DFT results

compound; space group; case; functional; remark; result
In-Ga-Zn oxide (amorphous, 3:1:2 metal atomic ratio); -; "O vacancy (charge +1; the missing O was bonded to 1 In, 2 Ga and 1 Zn; nearest metals In at 1.8 Å, Ga at 2.1 Å, Zn at 2.1 Å, Ga at 2.2 Å and In at 3.8 Å)"; HSE06 hybrid DFT; "not checked against measurements; a learned potential made the glass; it may ionize in a larger cell"; energy relative to the mean of the two neighbouring charge states (positive if this form is never stable) 0.62 eV
tausonite (SrTiO₃); -; Mo-for-Ti substitution, under the most favourable growth conditions for the dopant, Δμ_Mo = -0.19 eV and Δμ_Ti = -4.26 eV relative to the elemental phases; r²SCAN with HSE06 band edges; not checked against measurements; "formation energy with Fermi level at valence band top (charge +2) -5.34 eV; formation energy with Fermi level at valence band top (charge 0) 0.06 eV; formation energy with Fermi level at valence band top (charge -1) 2.91 eV; formation energy with Fermi level in mid gap -2.01 eV"
bare RuAl (110) substrate; -; "surface Ru atom (bonded to H, 6 Al and 4 Ru; level with the adsorbate-free surface's top heavy atom; one of 2 alike) beside reacted AsH3 (split into AsH (on Al and Ru) and 2 × H (on Ru)), adsorbate coverage of 1.00 per nm²"; r²SCAN on r²SCAN+rVV10 geometries; other products may be lower; "Bader charge of Ru (ground state) -1.62 e; Bader charge of Ru (with the core hole, counting its charge) -1.48 e"
t-HfO₂:Fe (P42/nmc) with 18.8% Fe on the cation sublattice and 4.69% charge-compensating V_O on the O sublattice; -; fully relaxed, single Hf₂₆Fe₆O₆₁ SQS; r²SCAN+rVV10; the tetragonal cell is distorted, and is tetragonal only on average; "mean Bader charge of Fe 1.85 e; mean Bader charge of Hf 2.73 e; mean Bader charge of O -1.34 e"
surface reaction Al(N(CH₃)₃)_ads → Al_ads + N(CH₃)₃_ads on Al/Rh-terminated RhAl(110); -; -; RPBE//rev-vdW-DF2; this method puts whole depositions too far uphill; reaction energy (each species adsorbed separately) 0.79 eV
silanol-terminated SiO₂ (α-cristobalite, (101) face) with 4.9 single ≡Si–OH sites per nm²; -; "C atom (in a molecule with no bond to the surface; bonded to 4 C) of intact adsorbed tBuCOOH, adsorbate coverage of 0.61 per nm²"; HSE06 ΔSCF on r²SCAN+rVV10 geometries; not checked against measurements; core-level C 1s binding-energy shift (relative to C bonded to 4 C in gaseous tBuCOOH) -0.06 eV
ScNiB₄; Pbam, #55; DFT-r2SCAN optimised structure, c_0 < a_0 < b_0; r2SCAN meta-GGA; -; "product ρλ of resistivity and mean free path (constant mean free path, along a) 18.3 ×10⁻¹⁶ Ω m²; product ρλ of resistivity and mean free path (constant mean free path, along b) 30.3 ×10⁻¹⁶ Ω m²; product ρλ of resistivity and mean free path (constant mean free path, along c) 10.9 ×10⁻¹⁶ Ω m²; product ρλ of resistivity and mean free path (constant mean free path, from the conductivity's mean over directions) 16.7 ×10⁻¹⁶ Ω m²"
In-Ga-Zn oxide (amorphous, 4:2:3 metal atomic ratio); -; "O atom (bonded to 1 In, 1 Ga and 2 Zn; 2.61 Å from the defect) at an O vacancy holding one H (charge +1; as H on metal; the missing O was bonded to 2 In and 2 Ga; nearest metals Ga at 1.8 Å, Ga at 2.1 Å, In at 2.5 Å, In at 2.5 Å and Zn at 3.2 Å)"; r2SCAN meta-GGA; "such values missed their lab check; a learned potential made the glass"; "quadrupole coupling C_Q of ¹⁷O 4.06 MHz; field-gradient asymmetry η 0.26"
(101̄4)[12̄10] symmetric tilt GB in hcp Re; -; -; r2SCAN meta-GGA; this method missed its lab check; "grain boundary energy 1.396 J/m²; excess volume per area 0.09 Å"
the gas-phase reaction [SnF4]2 → 2 SnF4; -; -; a collision-limit estimate on ωB97M-V//PBE0-D3(BJ); not checked against measurements; "log10 of an upper bound on the high-pressure rate constant in s⁻¹ (200 °C) 9.3; log10 of an upper bound on the high-pressure rate constant in s⁻¹ (300 °C) 10.8; log10 of an upper bound on the high-pressure rate constant in s⁻¹ (400 °C) 11.8"
isolated system of one neutral technetium atom and one neutral ruthenium atom; -; lowest unrestricted SCF solution located; scalar-relativistic ωB97M-V; unlike r2SCAN's; "net number of unpaired spins (0.45 Å apart) 3; net number of unpaired spins (0.7 Å apart) 3; net number of unpaired spins (2 Å apart) 1"
Al7BN8; Cm; Ta on Al's site, an ordered alloy, on the 4b site with 4 N neighbours at a mean 1.90 Å; HSE06 hybrid DFT; -; "distance from the Ta atom to its nearest neighbour, N (charge -1) 2.01 Å; displacement of the Ta atom from the lattice site (charge -1) 0.30 Å; distance from the Ta atom to its nearest neighbour, N (charge -3) 2.02 Å; displacement of the Ta atom from the lattice site (charge -3) 0.31 Å"